DFT results

compound, symmetry, case, theory, median mean free path of heat-carrying phonons [nm], median vg (heat carriers) [km/s], median lifetime of heat-carrying phonons [ps]
Ba3Fe2TeO9, #186, calculated at 300 K, r2SCAN+U, 22, 2.5, 7.2
elpasolite (K2NaAlF6), -, calculated at 300 K, r2SCAN, 12, 2.9, 4.4
CsDyCdSe3, #63, calculated at 300 K, r2SCAN+rVV10, 13, 1.4, 9.8
Gd2SCl4, #15, calculated at 300 K, r2SCAN, 15, 2.2, 5.5